Calculations on electrons in Ca3In2As4 [Pnnm] with r2SCAN + spin-orbit coupling (remark: The undoped crystal's own electrons and holes change the coefficient by 10 μV/K or more up to 10¹⁸ per cm³ at 900 K, and the second set's often at heavier doping and lower temperature too. Those values hang on the gap, and on giving electrons and holes the same relaxation time. r2SCAN usually makes a gap too narrow. HSE06 gives these bands a gap of 0.82 eV) yield a thermoelectric power (TEP) at 900 K with doping of 1e+18 per cubic centimetre of -412 μV/K, a thermoelectric power (TEP) at 900 K with doping of 1e+19 per cubic centimetre of -328 μV/K, a thermoelectric power (TEP) at 900 K with doping of 1e+20 per cubic centimetre of -195 μV/K and a thermoelectric power (TEP) at 900 K with doping of 1e+21 per cubic centimetre of -67 μV/K.
With PBEsol, we obtain for CuAl2-type Fe2B a majority-spin plasma energy of 3.2 eV, a majority-spin electronic density of states N_↑(E_F) of 0.35 per eV per atom, a λ_ep for majority-spin carriers of 0.22, a majority-spin transport electron-phonon coupling constant of 0.23, a plasma frequency of the minority-spin carriers of 3.3 eV and a Fermi-level DOS of minority-spin electrons of 0.49 per eV per atom.
With r2SCAN+rVV10, we obtain for Tl2B2Se7 [C2/c, monoclinic] (absolute temperature 300 K) an ω at 50% κ_ph accumulation (100 nm grains) of 22 1/cm and an ω at 90% κ_ph accumulation (100 nm grains) of 115 1/cm.
Calculations on electrons as charge carriers in Sr2Al2GeO7 [P21, monoclinic] with r2SCAN + spin-orbit coupling yield a thermoelectric power (TEP) at 600 K with doping of 1e+18 per cubic centimetre of -480 μV/K, a thermoelectric power (TEP) at 600 K with doping of 1e+19 per cubic centimetre of -285 μV/K and a thermoelectric power (TEP) at 600 K with doping of 1e+20 per cubic centimetre of -115 μV/K.
Calculations on Ca2PtGe3 [P6/mmm, hexagonal] with PBEsol + spin-orbit coupling yield a resistivity ρ_a at T = 300 K of 53 μΩ-cm and a ρ_c(300 K) of 35 μΩ-cm.
Calculations on PdSnSe4 [C2/m, monoclinic] with HSE06 + spin-orbit coupling yield an undoped thermopower at 300 K with ∇T along the direction of best electrical conduction of 228 μV/K, an undoped thermopower at 600 K with ∇T along the direction of best electrical conduction of 139 μV/K, an undoped thermopower at 900 K with ∇T along the direction of best electrical conduction of 112 μV/K, an intrinsic thermopower along the second most conductive direction at 300 K of -302 μV/K, an intrinsic thermopower along the second most conductive direction at 600 K of -190 μV/K and an intrinsic thermopower along the second most conductive direction at 900 K of -124 μV/K.
Calculations on electrons in CaBiGaB2O7 [Cmm2] with r2SCAN + spin-orbit coupling yield a thermoelectric power (TEP) at 900 K with doping of 1e+18 per cubic centimetre of -737 μV/K, a thermoelectric power (TEP) at 900 K with doping of 1e+19 per cubic centimetre of -538 μV/K, a thermoelectric power (TEP) at 900 K with doping of 1e+20 per cubic centimetre of -340 μV/K and a thermoelectric power (TEP) at 900 K with doping of 1e+21 per cubic centimetre of -145 μV/K.
With r²SCAN, we obtain for Bi2CuO4 [P4/ncc, tetragonal] (absolute temperature 300 K) a median mean free path of heat carriers of 56 nm, a median v_g of heat-carrying phonons of 1.8 km/s and a median phonon scattering time for heat-carrying modes of 29 ps.
With r²SCAN, we obtain for BaGa2O4 [Ama2] a centre of the most intense infrared absorption band of 681 1/cm, an IR intensity of the most intense mode of 457 km/mol, a total infrared intensity of 3905 km/mol and a largest ω_LO among the polar modes of 812 1/cm.
With r²SCAN, we obtain for Mg14ZnIn [P4/mmm, tetragonal] a Drude plasma energy of 7.3 eV, an rms Fermi velocity of 1.06 ×10⁶ m/s, a N_↑(E_F) + N_↓(E_F) of 0.39 per eV per atom, a λ of 0.33, a transport EPC parameter of 0.30 and a median phonon energy weighted by α_tr²F(ω)/ω of 16 meV.
Calculations on Dy3BeCrS7 [P63, hexagonal] with r2SCAN and HSE06 yield a longitudinal e_max of 0.72 C m⁻², a largest longitudinal piezoelectric charge coefficient of 6.7 pC/N, a highest piezoelectric d constant for shear deformation of 7.8 pC/N, an absolute hydrostatic piezoelectric constant d_h of 3.3 pC/N, a maximum longitudinal piezoelectric voltage coefficient g_33* of 50.1 mV m/N and a (k_t²)_max of 3.0 %.
Calculations on HgZnO2 [R-3m] with r²SCAN (remark: without LO-TO splitting) yield a maximum zone-center phonon frequency (no LO-TO splitting) of 659 1/cm.
Calculations on La4Pd12Cu [Im-3m] with r²SCAN yield a phonon cutoff energy of 28 meV.
With r2SCAN + spin-orbit coupling, we obtain for electrons as charge carriers in Sr3SeS2 [P-3m1, trigonal] a thermoelectric power (TEP) at 900 K with doping of 1e+18 per cubic centimetre of -638 μV/K, a thermoelectric power (TEP) at 900 K with doping of 1e+19 per cubic centimetre of -440 μV/K, a thermoelectric power (TEP) at 900 K with doping of 1e+20 per cubic centimetre of -247 μV/K and a thermoelectric power (TEP) at 900 K with doping of 1e+21 per cubic centimetre of -86 μV/K.
Calculations on ZnInAlSe4 [I-4, tetragonal] with r2SCAN+rVV10 and r2SCAN yield an effective longitudinal optical phonon frequency of 30 meV.
Calculations on electrons as charge carriers in Sn3TeS8 [R-3m, rhombohedral] with r2SCAN + spin-orbit coupling (remark: The undoped crystal's own electrons and holes change the coefficient by 10 μV/K or more up to 10¹⁸ per cm³ at 600 K and up to 10¹⁹ at 900 K, and the second set's often at heavier doping and lower temperature too. Those values hang on the gap, and on giving electrons and holes the same relaxation time. r2SCAN usually makes a gap too narrow. HSE06 gives these bands a gap of 0.96 eV) yield a thermoelectric power (TEP) at 600 K with doping of 1e+18 per cubic centimetre of -385 μV/K, a thermoelectric power (TEP) at 600 K with doping of 1e+19 per cubic centimetre of -342 μV/K, a thermoelectric power (TEP) at 600 K with doping of 1e+20 per cubic centimetre of -161 μV/K and a thermoelectric power (TEP) at 600 K with doping of 1e+21 per cubic centimetre of -48 μV/K.
With r²SCAN, we obtain for Ca3Si2As4 [C2/c, monoclinic] (absolute temperature 300 K) a wavenumber below which vibrational modes carry 50% of the heat current of 55 1/cm and a wavenumber below which vibrational modes carry 90% of the heat current of 123 1/cm.
Calculations on MgTiIrAl [F-43m, cubic] with r²SCAN (remark: signs depend on the cell's orientation) yield a piezoelectric strain coefficient d14 of -2.1 pC/N.
Calculations on Sr2Ca3As4 [P21/c, monoclinic] (absolute temperature 600 K) with r2SCAN+rVV10 yield an a-axis κ_ph within one 100 nm crystallite of 0.73 W/(m K), a κ_L along b in a single 100 nm grain of 0.77 W/(m K) and a lattice thermal conductivity along the c axis within a single 100 nm grain of 0.80 W/(m K).
Calculations on Cu3(PO4)2 [P-1, triclinic] (absolute temperature 600 K) with r²SCAN yield a lattice contribution to the thermal conductivity parallel to a of 3.3 W/(m K), a phonon thermal conductivity along b of 1.8 W/(m K) and a c-axis phonon thermal conductivity k_ph of 3.2 W/(m K).
With r²SCAN, we obtain for Mg2Rh5GaB2 [P4/mbm, tetragonal] a percent change in lattice parameter a per 1% change in volume of 0.36 and a relative change in cell parameter c (%) for a relative volume change of 1% of 0.28.
Calculations on Be4TeO7 [F-43m, cubic] with r²SCAN yield a mean onsite force constant of the beryllium atoms of 269 N/m, a mean onsite force constant of the tellurium atoms of 807 N/m and a mean onsite force constant of the oxygen atoms of 315 N/m.
With r2SCAN + spin-orbit coupling, we obtain for electrons as charge carriers in alpha-CdCrO4 a maximum PF/τ at 300 K of 11 ×10¹⁰ W/(m K² s), a maximum PF/τ at 600 K of 25 ×10¹⁰ W/(m K² s) and a maximum PF/τ at 900 K of 29 ×10¹⁰ W/(m K² s).
Calculations on Rb2LuScS4 [P-3m1, trigonal] (absolute temperature 600 K) with r2SCAN+rVV10 yield an ω at 50% κ_ph accumulation (100 nm grains) of 71 1/cm and an ω at 90% κ_ph accumulation (100 nm grains) of 186 1/cm.
With r²SCAN, we obtain for the O 1s level in Ca2PO3N [Pnma, orthorhombic] (reference: IrO2, in space group 136) a VBM-referenced binding energy (BE) of 530.04 eV, a ΔBE of 0.04 eV, a core-level binding energy shift due to initial-state effects of -2.37 eV and a final-state contribution to the core-level shift of 2.41 eV.
Calculations on MgCdS2 [Pna21, orthorhombic] with r²SCAN yield a low-frequency dielectric constant of 7.5.
Calculations on FeVO4-II with r2SCAN+U yield a √⟨u_a²⟩ of O at 298 K of 0.086 Å, an rms displacement u_rms of O along [010] at T = 298 K of 0.085 Å and an rms thermal displacement of O atoms parallel to c at 298 K of 0.085 Å.
With r2SCAN+U, we obtain for Be3Mn4Ge3O12S [P-43n, cubic] (absolute temperature 300 K) a wavenumber below which vibrational modes carry 50% of the heat current of 48 1/cm and a wavenumber below which vibrational modes carry 90% of the heat current of 101 1/cm.
Calculations on MgGa2SiN4 [I-42m, tetragonal] with r²SCAN yield a position of the strongest Raman peak of 595 1/cm, a strongest Raman peak area as % of total spectral area of 36, a scattering efficiency of the most intense Raman band of 37 ×10⁻⁹ per cm per sr, a Raman efficiency (total) of 100 ×10⁻⁹ per cm per sr and an orientationally averaged clamped-ion permittivity of 4.78.
With r²SCAN, we obtain for InTaS2 [P-6m2] (remark: without LO-TO splitting) a maximum zone-center phonon frequency (no LO-TO splitting) of 396 1/cm.
With r²SCAN, we obtain for ScHf5N6 [C2/m, monoclinic] a one-dimensional rms displacement of Sc atoms at 0 K of 0.039 Å, a one-dimensional rms displacement of Hf atoms at 0 K of 0.027 Å and a one-dimensional rms displacement of N atoms at 0 K of 0.050 Å.
Calculations on Mg4Rh7P6 [Im-3m, cubic] with r²SCAN yield a phonon energy at which the cumulative resistivity at 77 K reaches 50% of its total of 16 meV.